| crystal | space group | functional | result | experiment |
|---|---|---|---|---|
| LaGeBi | Cmcm | vdW-DF-cx | ρ_calc 8.42 g/cm³; E_compound − E_competing phases -2 meV/atom; density of states at the Fermi level 0.32 per eV per atom | - |
| N3SO2F | Cc | r2SCAN+rVV10 | ρ_calc 2.18 g/cm³; E_compound − E_competing phases 343 meV/atom; cohesive energy of the solid 3.94 eV atom⁻¹ | - |
| Li6CuIn12 | R-3 | r2SCAN+rVV10 | ρ_calc 6.16 g/cm³; E_compound − E_competing phases 78 meV/atom; cohesive energy of the solid 2.58 eV atom⁻¹; density of states at the Fermi level 0.34 per eV per atom | - |
| Ag4HgGe2S7 | Cc | r2SCAN+rVV10 | ρ_calc 5.36 g/cm³; E_compound − E_competing phases 4 meV/atom; cohesive energy of the solid 3.36 eV atom⁻¹ | density = 5.321 g/cm³ (monoclinic, X-ray density) |
| Y2ZnN | Cmcm | DFT-r2SCAN | ρ_calc 5.68 g/cm³; E_compound − E_competing phases 87 meV/atom; cohesive energy of the solid 4.72 eV atom⁻¹; density of states at the Fermi level 0.44 per eV per atom | - |
| CuInSnS4 | Imma | r2SCAN+rVV10 | ρ_calc 4.91 g/cm³; E_compound − E_competing phases -27 meV/atom; cohesive energy of the solid 3.84 eV atom⁻¹ | CuInSnS4 (cubic, Fd-3m): density = 4.86 g/cm³ (direct density measurement) |
| ZrTi2Sb | Cmcm | DFT-PBEsol | ρ_calc 6.66 g/cm³; E_compound − E_competing phases -17 meV/atom; density of states at the Fermi level 0.83 per eV per atom | - |
| SnV3O9 | P-1 | r2SCAN+U | ρ_calc 3.81 g/cm³; E_compound − E_competing phases 27 meV/atom | - |
| RbAlF4 | P-62m | r2SCAN+rVV10 | ρ_calc 3.67 g/cm³; E_compound − E_competing phases 13 meV/atom; cohesive energy of the solid 5.02 eV atom⁻¹ | - |
| In3AsSe3 | Cm | r2SCAN+rVV10 | ρ_calc 5.33 g/cm³; E_compound − E_competing phases 18 meV/atom; cohesive energy of the solid 3.30 eV atom⁻¹ | - |
| Mn3Al4 | I4/mmm | revTPSS | ρ_calc 5.19 g/cm³; density of states at the Fermi level 0.59 per eV per atom | - |
| La3N2S | P-3m1 | DFT-r2SCAN | ρ_calc 6.37 g/cm³; E_compound − E_competing phases -3 meV/atom; cohesive energy of the solid 5.91 eV atom⁻¹; density of states at the Fermi level 0.22 per eV per atom | - |
| YCuIn | P-62m | r2SCAN+rVV10 | ρ_calc 7.17 g/cm³; E_compound − E_competing phases -36 meV/atom; cohesive energy of the solid 4.22 eV atom⁻¹; density of states at the Fermi level 0.37 per eV per atom | - |
| scheelite-type BaWO4 | I41/a | DFT-r2SCAN | ρ_calc 6.33 g/cm³; E_compound − E_competing phases -91 meV/atom; cohesive energy of the solid 6.44 eV atom⁻¹ | density = 6.4 g/cm³ (tetragonal) |
| ZnV3O7 | Pnma | DFT-r2SCAN | ρ_calc 4.10 g/cm³; E_compound − E_competing phases 48 meV/atom; cohesive energy of the solid 5.63 eV atom⁻¹ | - |
| Tl5Sb10As3S22 | P1 | r2SCAN+rVV10 | ρ_calc 5.06 g/cm³; E_compound − E_competing phases 0 meV/atom; cohesive energy of the solid 3.26 eV atom⁻¹ | - |
| PtAg2 | P-3m1 | DFT-r2SCAN | ρ_calc 13.93 g/cm³; E_compound − E_competing phases 0 meV/atom; cohesive energy of the solid 3.85 eV atom⁻¹; density of states at the Fermi level 0.35 per eV per atom | - |
| Ba2CaUO6 | P21/c | DFT-r2SCAN | ρ_calc 6.58 g/cm³; E_compound − E_competing phases -51 meV/atom; cohesive energy of the solid 6.26 eV atom⁻¹ | - |
| Cr2GeO6 | P42/mnm | r2SCAN+U | ρ_calc 5.33 g/cm³; E_compound − E_competing phases 31 meV/atom; density of states at the Fermi level 0.13 per eV per atom | - |
| Rh5Pt4 | I4/mmm | DFT-r2SCAN | ρ_calc 16.48 g/cm³; E_compound − E_competing phases 4 meV/atom; cohesive energy of the solid 5.55 eV atom⁻¹; density of states at the Fermi level 1.63 per eV per atom | - |
| Ca4GdBi3 | P-31m | DFT-r2SCAN | ρ_calc 6.10 g/cm³; E_compound − E_competing phases 55 meV/atom; cohesive energy of the solid 3.36 eV atom⁻¹; density of states at the Fermi level 0.25 per eV per atom | - |
| AlB2-type MgB2 | P6/mmm | DFT-PBEsol | ρ_calc 2.68 g/cm³; E_compound − E_competing phases -15 meV/atom; density of states at the Fermi level 0.23 per eV per atom | density = 2.57 g/cm³ (hexagonal, 298 K) |
| SrHfO3 | Pnma | r2SCAN+rVV10 | ρ_calc 7.71 g/cm³; E_compound − E_competing phases -51 meV/atom; cohesive energy of the solid 7.15 eV atom⁻¹ | density = 7.6 g/cm³ (orthorhombic perovskite) |
| Pr2Co2GaC | Immm | DFT-r2SCAN | ρ_calc 7.19 g/cm³; E_compound − E_competing phases 0 meV/atom; density of states at the Fermi level 0.55 per eV per atom | - |
| HfNb2P | I-4 | DFT-r2SCAN | ρ_calc 9.52 g/cm³; E_compound − E_competing phases 93 meV/atom; density of states at the Fermi level 0.67 per eV per atom | - |
| anhydrite II (CaSO4) | - | DFT-r2SCAN | ρ_calc 2.97 g/cm³; E_compound − E_competing phases -255 meV/atom; cohesive energy of the solid 5.10 eV atom⁻¹ | density = 2.963 g/cm³ (anhydrite, single crystal, 298 K), cohesive energy = 2887.8 kJ/mol (298 K, enthalpy of atomisation at 298.15 K) |
| ErZnIn | P63/mmc | DFT-r2SCAN | ρ_calc 8.79 g/cm³; E_compound − E_competing phases 53 meV/atom; density of states at the Fermi level 0.59 per eV per atom | - |
| Zr2AlSi | Amm2 | DFT-r2SCAN | ρ_calc 5.25 g/cm³; E_compound − E_competing phases 25 meV/atom; cohesive energy of the solid 5.69 eV atom⁻¹; density of states at the Fermi level 0.48 per eV per atom | - |
| SrGe4O9 | P321 | DFT-r2SCAN | ρ_calc 4.87 g/cm³; E_compound − E_competing phases -7 meV/atom; cohesive energy of the solid 5.14 eV atom⁻¹ | - |
| HfMoN2 | Pnma | DFT-r2SCAN | ρ_calc 11.61 g/cm³; E_compound − E_competing phases 9 meV/atom; cohesive energy of the solid 6.68 eV atom⁻¹; density of states at the Fermi level 0.25 per eV per atom | - |
| Zr4NiRu3 | Im-3m | DFT-r2SCAN | ρ_calc 8.81 g/cm³; E_compound − E_competing phases 52 meV/atom; cohesive energy of the solid 6.39 eV atom⁻¹; density of states at the Fermi level 0.39 per eV per atom | - |
| Fe3Ni2 | P4/mmm | r2SCAN+rVV10 | ρ_calc 8.45 g/cm³; E_compound − E_competing phases 19 meV/atom; cohesive energy of the solid 4.99 eV atom⁻¹; density of states at the Fermi level 0.65 per eV per atom | - |